Simulation summary

| Formula | System | Functional | Remark | Result |
|---|---|---|---|---|
| amorphous InGaZnO_x (In/Ga/Zn molar ratio 10/1/1) | In atom (bonded to 5 O; 3.75 Å from the defect) at interstitial H (charge -1; as a hydroxyl; nearest metals In at 2.7 Å, In at 2.8 Å, Zn at 2.9 Å, In at 3.2 Å and In at 3.3 Å) | LAK on r2SCAN geometries | such values missed their lab check, which had only other elements; a learned potential made the glass; it may ionize in a larger cell; metals trap two of the electrons, and in HSE06 such forms are almost never as stable as charge +1 | quadrupole coupling C_Q of ¹¹⁵In -194 MHz |
| ZrO2 in the tetragonal P42/nmc phase with 3.12% germanium and 3.12% cerium substitution on the cation sublattice | cell and ions relaxed to zero stress, single Zr30GeCeO64 SQS cell | DFT (r2SCAN) | not checked against measurements | mean optical permittivity 5.11 |
| (CH3)3CNH2 adsorbate on Mo(110) precovered with ethylcyclopentadienyl at an areal density of 2.3 nm⁻² | 1.75 nm² surface supercell | optB88-vdW//rev-vdW-DF2 | the same calculation in rev-vdW-DF2 missed its lab check on clean surfaces | adsorption energy (negative if bound) -0.92 eV |
| amorphous Ga2O3 | O atom (bonded to 3 Ga; 2.67 Å from the defect) at an O vacancy with one H 3.0 Å away (charge -1; as H on metal; the missing O was bonded to 3 Ga; the metals nearest to the vacant site are Ga at 1.5 Å, Ga at 1.8 Å, Ga at 2.3 Å, Ga at 3.2 Å and Ga at 3.5 Å) | DFT (r2SCAN) | not checked against measurements; a learned potential made the glass; metals trap two of the electrons; without the cell's charged background, about 0.2 eV higher per unit of positive charge; with the core hole its sign may differ | initial-state O 1s binding-energy shift (relative to its element's mean in the defect-free film) 0.03 eV; initial-state O 1s binding-energy shift (relative to the same atom without the defect) 0.11 eV |
| Pca2₁ Hf0.25Zr0.75O2 with 6.25% Ti on the cation sites | cell and ions relaxed to zero stress, single Zr23Hf7Ti2O64 SQS cell | r2SCAN+rVV10 | - | effective coordination number of O 3.4; mean bond length of O 2.129 Å |
| amorphous GeS2 | one HCl molecule, at one cell's lowest site, centred 3.56 Å from the nearest atom of the undisturbed glass, closest contact H to S 2.33 Å, at rest | r2SCAN+rVV10 | a learned potential made the glass; for the intact gas, which may also react with the glass | Bader charge of the molecule -0.06 e; bond length in the molecule 1.304 Å; largest displacement of an atom of the glass 0.06 Å; strain energy of the glass 0.01 eV |
| elementary step AlBrI* → AlI* + Br* on D0₂₃-type ZrAl3(110) with Al termination | - | rev-vdW-DF2 | - | Al-Br distance in the transition state (breaking bond) 3.10 Å; magnitude of the transition state's imaginary frequency (rigid slab) 58 cm-1; net Bader charge on the adsorbate in the transition state -0.90 e; zero-point correction to the forward barrier -0.01 eV |
| AlH(CH3)* → Al(CH3)* + H* step on the (101) face of Al/Cu-terminated θ-CuAl2 | - | rev-vdW-DF2 | this method missed its lab check | activation barrier from the adsorbed reactant 0.31 eV |
| aqueous-phase deprotonation reaction [Ce(NO3)(H2O)7]²⁺ → [Ce(NO3)(OH)(H2O)6]⁺ + H⁺ | ligand, in any protonation state: nitrate | ωB97M-V/SMD//B3LYP-D4 with no outer waters and a literature proton hydration energy | this method missed its lab check; the method's mean absolute error on like measurements is 4.1 log units | pKa at 25 °C 6.3; standard Gibbs energy of reaction at 25 °C 35.9 kJ/mol |
| polar orthorhombic (Pca21) HfO2 with La on 6.25% of the cation sites and Nb on 6.25% of the cation sites | uniform cation-plane-crossing switching path through Pbcm (oxygen crosses), (001) film, ε_biax = -2%, one quasirandom Hf28La2Nb2O64 cell | r2SCAN+rVV10 | this method missed its lab check; real films switch at far lower fields | intrinsic coercive field from the path's steepest slope (forward) 17.1 MV/cm; intrinsic coercive field from the path's steepest slope (backward) 15.3 MV/cm |
| freestanding (011)-oriented ZrO2 thin film 8 cation layers thick, cut from the ferroelectric orthorhombic Pca2_1 phase | [001] polar axis, 1 N per 38 Å² cell replacing O on the positive side, each paired with one H⁺ added to the negative side | HSE06 on r2SCAN+rVV10 geometries | not checked against measurements; the bare film is only metastable | energy change from the bare film (per pair of charges put on the faces, taking up NH3 and giving off H2O, negative if favorable) 0.518 eV |
| pristine Pt(111) | ordered monolayer of the alcohol C8H18O (R-OH → RO* + ½ H2, R = octyl), coverage 4.28 molecules nm⁻², 2 per surface cell | optB88-vdW on rev-vdW-DF2 geometries | this kind of calculation missed its lab check; such changes were mostly too negative; noisy by about 0.05 eV | change in work function on coating -1.34 eV |